Compound, Space group, System, Method, Remark, Result
Hf at the coincidence interface of Cu(111) with Al-terminated α-Al2O3(0001), -, "one solute atom per 0.72 nm², matched at 13:4 surface cells, rotated by 13.9°, Al2O3 strained by -4.2% and -4.2%", RPBE, "the same calculation in r2SCAN missed its lab check; an idealized interface, with no sites tried inside the Al2O3; the cell's two interfaces act on each other across the thin layer; the fracture surfaces are metastable", "Rice-Wang ΔW_sep per solute, solute retained on the cleaved Cu surface (< 0 embrittling) 1.52 eV"
wurtzite AlN, -, "N-N pair (N_i–N_i), charge +1, C1 symmetry, local vibrational mode: the highest of 3, shared by the defect's N and N", DFT (r2SCAN), -, harmonic isotopic shift on replacing both ¹⁴N atoms of the defect with ¹⁵N -37.9 1/cm
"vacancy-compensated Y-doped Pca2₁ HfO2, Y on 6.25% of cation sites and vacancies on 1.56% of O sites", -, "(001) thin film, in-plane biaxial strain -2%, one Hf30Y2O63 quasirandom supercell, homogeneous ferroelectric switching along the polar/spacer layer-exchange path", HSE06 on r2SCAN+rVV10 geometries, not checked against measurements, barrier height for polarization switching 62.9 meV per formula unit
the aqueous cleavage of the Ta-N bond of TaO(OH)2-NHTaO(OH)2 (a cluster model of the oxidised surface of a nitride of Ta) by HF2⁻, -, "3 further explicit waters, etchant at 1 mol/L, a path on which the metal first binds the new group", r2SCAN-D4/SMD//B3LYP-D4, "this method missed its lab check; includes the metal's uptake of water; the metal may hold too few waters; forms with a further bridge, which can be much lower, were left out", "G(TS1) − G(separated reactants) for Ta–F formation at 25 °C -101.8 kJ mol⁻¹; free energy of intermediate 1 (bond not yet cleaved, new ligand other than water bound to the metal) at 25 °C with respect to the separated reactants -159.4 kJ mol⁻¹; ΔG(separated reactants → TS2) for Ta–F bond formation with transfer of H at 25 °C -121.1 kJ mol⁻¹; relative free energy of the bond-intact second intermediate bearing a new non-aqua ligand on the metal (25 °C, sum of isolated reactants set to zero) -179.8 kJ mol⁻¹; free energy of the third transition state (Ta-N bond breaking) with respect to the isolated reactants at 25 °C -137.1 kJ mol⁻¹"
amorphous GaZnO_x (Ga/Zn = 1/2), -, "Zn atom (bonded to 4 O at 1.94 to 2.11 Å), quenched sample no. 7, free of defects", DFT (r2SCAN), such values missed their lab check; a learned potential made the glass, C_Q (e²qQ/h) of ⁶⁷Zn 30.6 MHz; electric field gradient asymmetry parameter 0.39
"fluorinated β-Ga2O3(010), with 11.6 F per nm²", -, "ligand transfer F* + SiCl2(CH3)2 → Cl* + SiFCl(CH3)2, which hands Cl to a top Ga atom (originally bonded to 3 F and 2 O), 1.37 nm² cell", HSE06-D3(BJ)//r2SCAN+rVV10, "r2SCAN+rVV10 missed its lab check on barriers; the surface is metastable, as it has a lower form", "Ea from the adsorbed state 0.17 eV; TS energy relative to separated reactants -0.74 eV; Ea,rev (from the adsorbed products) 0.46 eV"
an extra Ta atom in amorphous Si3N4, -, "charge 0, mean over cells' lowest sites", r2SCAN+rVV10 on r2SCAN geometries, not checked against measurements; a learned potential made the glass; the guest binds to a flaw of the glass in some cells; charge or spin leaves the guest in some cells, heat of solution relative to bulk Ta 1.38 eV; solution energy referenced to the isolated Ta atom -6.92 eV
reaction HI* → H* + I* on Ru(0001) precovered with 1.9 (EtCp) per nm², -, periodic surface cell of 1.59 square nanometres, harmonic transition-state theory on optB88-vdW//rev-vdW-DF2, the same calculation in rev-vdW-DF2 missed its lab check on clean surfaces' barriers; any barrier to entering the layer is left out, "base-10 logarithm of the reaction probability per incident gas molecule at 300 °C, if not blocked by the layer 0.0"
amorphous GaZnO_x (Ga/Zn = 2/1), -, "Ga atom (bonded to 4 O; 3.90 Å from the defect) at an O vacancy with one H 2.2 Å away (charge -1; as H on metal; the missing O was bonded to 2 Ga and 1 Zn; the metals nearest to the vacant site are Ga at 1.2 Å, Zn at 1.9 Å, Ga at 2.4 Å, Ga at 2.7 Å and Zn at 3.1 Å)", DFT (r2SCAN), "not checked against measurements; a learned potential made the glass; metals trap two of the electrons; without the cell's charged background, about 0.2 eV higher per unit of positive charge; with the core hole its sign may differ", Ga 1s BE shift (initial state only) vs. mean Ga BE of the defect-free film -0.13 eV; initial-state ΔBE(Ga 1s) vs. the same atom without the defect -0.07 eV
rearranged OH-terminated amorphous InGaZnO4 after adsorption of 5.2 HCl/nm², -, in-plane supercell area: 1.16 nm2, r2SCAN+rVV10, "a rebuilt layer, which a real surface needn't reach; one patch of a glass that a learned potential made", mean net atomic charge (Bader) of added Cl with 1 Zn neighbors -0.66 e; mean Cl-Zn bond length for added chlorine bonded to 1 Zn 2.194 Å
"SiO2(101) (α-cristobalite, single SiOH: 4.9 nm⁻²)", -, "Mo atom (in C4H13MoN2O; bonded to 2 N and O, and to O of the surface) of the adsorbed product of the step O-Mo(NMe2)3* + H2O → O-Mo(NMe2)2(OH)* + HNMe2 (earlier: Mo(NMe2)4 binds at O-H and loses NMe2 as HNMe2), adsorption density 0.61 nm⁻²", PBEsol ΔSCF on r2SCAN+rVV10 geometries, "its lab check passed, but had no case like this; not fully relaxed in its magnetic state; its calibration, in a metal, may not carry over; the product may have lower forms; less sure for a transition metal in a compound", "Mo 3d5/2 core ionization energy (relative to the vacuum level of the surface with no adsorbate, calibrated using one experimental peak) 234.77 eV"
reaction cyclo[CCHCHCHCH]* → CHCHCHCHC* on Si-terminated HfSi(210) (axes b < c < a), -, -, harmonic transition-state theory on r2SCAN+rVV10//rev-vdW-DF2, the same calculation in rev-vdW-DF2 missed its lab check on barriers; a much lower path may exist, base-10 logarithm of the forward reaction rate constant in s⁻¹ at 200 °C -6.0; base-10 logarithm of the forward reaction rate constant in s⁻¹ at 300 °C -2.6; base-10 logarithm of the forward reaction rate constant in s⁻¹ at 400 °C -0.2; log₁₀ of the backward rate constant kb (s⁻¹) at 300 °C -1.0
gas-phase reaction YCl2(OMe) → YCl2 + OMe, -, -, a collision-limit estimate on r2SCAN-D4//PBE0-D3(BJ), not checked against measurements, "log10(k∞,max/s⁻¹) at 200 °C -33.8; log10(k∞,max/s⁻¹) at 300 °C -24.7; log10(k∞,max/s⁻¹) at 400 °C -18.3"
O vacancy near the interface of amorphous HfO2 on monolayer WSe2, -, "6.3 Å into the amorphous HfO2 from interface 1, total charge 0, reaction: among the atoms of the O vacancy + H2, a step that breaks Hf-O, Hf-O, Hf-O and Hf-H and forms Hf-H and Hf-O", RPBE, "one path at one site in one model; a more direct path may be much lower; the H2 is bound to the site; a doubtful saddle; no saddle lies above both ends; more than one step, with one saddle converged; not checked against measurements", "transition-state energy, ETS, with the bare neutral site and H2 in the gas phase as the energy zero 0.71 eV"
rutile SnO2, P42/mnm, "Cr on Sn's site, charge +1, spin 1/2, about D2h symmetry, nucleus: O with 1 Cr at 1.89 Å and 2 Sn at 2.15 Å, 1.89 Å from the atom with the most spin, mean of 2 alike", hybrid DFT (HSE06), the ground state is unsure, isotropic ¹⁷O hyperfine constant A_iso 3.47 MHz; ¹⁷O dipolar hyperfine coupling T (A∥ = a_iso + 2T) 3.97 MHz; ¹⁷O NQCC 4.80 MHz; asymmetry parameter η 0.64; spin-up minus spin-down electron count in the atom's Voronoi cell -0.054 electrons; PAW-sphere s spin population of the atom -0.001 electrons
GaSb, F-43m, "uniaxial deformation normal to the (111) planes, Poisson effect suppressed", DFT (r2SCAN), -, elastic strain energy per atom under a tensile strain of 1.2% 1.4 meV atom⁻¹; elastic strain energy per atom under a tensile strain of 3% 8.5 meV atom⁻¹; elastic strain energy per atom under a tensile strain of 6% 32.5 meV atom⁻¹; elastic strain energy per atom under a tensile strain of 9% 68.8 meV atom⁻¹; elastic strain energy per atom under a tensile strain of 12% 114.4 meV atom⁻¹; elastic strain energy per atom under a tensile strain of 15% 165.2 meV atom⁻¹
wurtzite ZnO, P63mc, "Pt on Zn's site, net spin 0 μB at charge 0 and 1 μB at charge -1, in a metastable form at charge 0", r2SCAN + one-dimensional multiphonon theory with HSE06 coupling, "one charge would lose its carrier to a band; such values missed their lab check badly, and real capture can be far faster", direct MPE electron capture cross section at 300 K (initial charge 0) 5.2e-17 cm²
monoclinic HfO2, P21/c, "Lu-S pair (LuHf–SO), lowest-energy configuration for each charge state", hybrid DFT (HSE06), not checked against measurements, "hydrostatic strain-induced shift in formation energy for charge state q = +1 at ΔV/V = -1.5%, with EF at the valence band maximum 284 meV; hydrostatic strain-induced shift in formation energy for charge state q = +1 at ΔV/V = +1.5%, with EF at the valence band maximum -275 meV; change in defect formation energy at -2% biaxial strain in the (001) plane for charge state +1, with the Fermi level at the VBM 475 meV; change in defect formation energy at +2% biaxial strain in the (001) plane for charge state +1, with the Fermi level at the VBM -542 meV; formation energy relative to the unstrained crystal at -1% strain under [100] uniaxial stress, charge +1, Fermi energy at the valence band edge 152 meV; formation energy relative to the unstrained crystal at +1% strain under [100] uniaxial stress, charge +1, Fermi energy at the valence band edge -148 meV"
gaseous AlMe(acac), -, name: (acetylacetonato)(methyl)aluminium, binary-encounter-Bethe (BEB) theory on G0W0 levels//ωB97X-D3(BJ), not checked against measurements, E(σ_max) for electron-impact ionization 74 eV
WO3, P21/c, Cd-on-W substitution (CdW), r2SCAN with HSE06 band edges, a charge may not be stable; the host's gap is unsure; the carriers probably lie mostly on the host's atoms, double donor level (2+/+) above Ev 1.25 eV; double donor level (2+/+) below Ec 1.86 eV; donor level (+/0) above Ev 1.34 eV; donor level (+/0) below Ec 1.76 eV
diamond-cubic Ge, Fd-3m, "Ru on Ge's site, at the measured lattice, charge -1, spin 1/2, about C3v symmetry, nucleus: Ge with 4 Ge at 2.45 Å, 4.08 Å from the atom with the most spin, mean of 3 alike", hybrid DFT (HSE06), sensitive to the k-mesh, spin-up minus spin-down electron count in the atom's Voronoi cell 0.035 electrons; PAW-sphere s spin population of the atom 0.011 electrons; p contribution to the site's PAW-sphere spin magnetisation 0.011 electrons; d contribution to the site's PAW-sphere spin magnetisation 0.001 electrons
interstitial H near the SiO2/GaN(1-100) interface, -, "5.3 Å into GaN from interface 1, bonded to 1 N in charge state +1 and to 3 Ga in charge state -1", TASK, one site in one model; its depth differs with its charge; the same calculation in HSE06 missed its lab check, U_eff (q = 0) -2.00 eV
elementary step Ta(CH3)2(NH)Cl(ad) → Ta(CH3)(NH)Cl(ad) + CH3(ad) on ε-TaN(10-11) terminated by N atoms, -, -, harmonic transition-state theory on optB88-vdW//rev-vdW-DF2, the same calculation in rev-vdW-DF2 missed its lab check on barriers, "base-10 logarithm of the forward reaction rate constant in s⁻¹ at 200 °C 7.2; base-10 logarithm of the forward reaction rate constant in s⁻¹ at 300 °C 8.3; base-10 logarithm of the forward reaction rate constant in s⁻¹ at 400 °C 9.1; log10 of the reverse rate constant in s⁻¹ at 300 °C, per site at unit coverages 1.7"
Rh, Fm-3m, "germanium atoms randomly occupying rhodium lattice sites, concentration of 12.0 per 100 host sites", DFT (PBEsol), -, typical nearest-neighbor distance d(Ge–Ge) 2.97 Å; typical dNN(Ge→Rh) 2.57 Å; typical nearest-neighbor distance d(Rh–Rh) 2.64 Å
3C-GaP, -, "Cd-Zn pair (CdGa–ZnGa), charge -1, spin 1/2, about Cs symmetry, nucleus: Cd with 4 P at 2.48 to 2.55 Å, part of the defect, 2.55 Å from the atom with the most spin", DD-PBE0 on HSE06 geometries, the isotropic part lacks core polarization, isotropic hyperfine parameter a(¹¹¹Cd) 104 MHz; anisotropic ¹¹¹Cd hyperfine coupling constant b (A∥ = a + 2b) -29.4 MHz
ZrSiO4, I41/amd, "Ba-on-Zr substitution (BaZr), using elemental reference phases for the atomic chemical potentials", rev-vdW-DF2 with HSE06 band edges, not checked against measurements, defect formation energy E^f for a mid-gap Fermi level 6.38 eV; stable charge state q at midgap EF -2 e
beta-Si3N4, P63/m, "Sr on Si's site, charge -2, Sr relaxed off the site, like an interstitial beside a vacancy", hybrid DFT (HSE06), its small supercell probably lowers the symmetry, shortest Sr–N distance among the neighbors of Sr and of its initial site 2.33 Å; longitudinal spring constant between strontium and its nearest nitrogen atom among the neighbors of its relaxed and initial positions 6.3 eV/Å²; d(Sr–N) for the 2nd–3rd closest N neighboring Sr or its starting site 2.46 Å; longitudinal force constant between Sr and each of the 2nd to 3rd nearest N atoms neighboring it or its starting site 3.0 eV/Å²; Sr–N distance (4th nearest N among the neighbors of Sr and of its original site) 2.50 Å; k_stretch(Sr–N) for the 4th closest N to Sr among those adjacent to it or to its initial site 2.9 eV/Å²
wurtzite GaN, -, "H-N pair (H_i–N_i), total spin moment of 1 μB in the +1 charge state and 0 μB in the 0 charge state", DFT (r2SCAN), this method missed its lab check, donor level (+/0) above Ev 1.22 eV; donor level (+/0) below Ec 1.15 eV
Si diffusion along the Σ3 (110) twist grain boundary in bcc Mo, -, -, DFT (r2SCAN), this method missed its lab check, "Arrhenius activation energy for diffusion along [1-12], including any point-defect formation term 3.76 eV; Arrhenius activation energy for diffusion along [1-1-1], including any point-defect formation term 3.76 eV; minimum activation energy over directions, referenced to bulk diffusion -0.48 eV; lowest grain-boundary diffusion activation energy relative to bulk, including the segregation energy -0.61 eV"
aqueous-phase attack of the OH⁻ ion that cleaves the Si–N bond of SiF3-N(SiH3)2 (a cluster representing silicon nitride), -, "2 additional explicit water molecules, 1 M etchant, associative mechanism", DLPNO-CCSD(T)/CBS//B3LYP-D4 plus ωB97M-V/SMD solvation, "this method missed its lab check; no saddle was found, so a constrained structure stands in for it; in ωB97M-V/SMD it lies below a neighboring minimum, so is no barrier from that side", "ΔG_TS1 referenced to the separate reactants (Si–O bond making and H transfer, T = 25 °C) 36.7 kJ mol⁻¹"
Zn–S bond cleavage in Zn(OH)(H2O)2-SH (a cluster model of ZnS) by OH⁻ in aqueous solution, -, "3 additional explicit water molecules, 1 M etchant, hydrolysis", r2SCAN-D4/SMD//B3LYP-D4, this method missed its lab check; includes the metal's uptake of water; the metal may hold too few waters, "reactant-complex free energy at 25 °C, referenced to the free reactants -39.0 kJ mol⁻¹; transition-state free energy relative to infinitely separated reactants at 25 °C (Zn–O bond forms as Zn–S bond breaks) 22.1 kJ mol⁻¹; free energy of the product complex with respect to the isolated reactants at 25 °C 8.2 kJ mol⁻¹"
single B atom adsorbed on W(110), -, -, transition-state theory on PBEsol with r2SCAN+rVV10's prefactor, the same calculation in r2SCAN+rVV10 missed its lab check on barriers, site-to-site jump frequency per path along the easiest direction at 25 °C 7.1e-08 s⁻¹; site-to-site jump frequency per path along the easiest direction at 100 °C 0.00076 s⁻¹; site-to-site jump frequency per path along the easiest direction at 250 °C 30 s⁻¹; site-to-site jump frequency per path along the easiest direction at 400 °C 11000 s⁻¹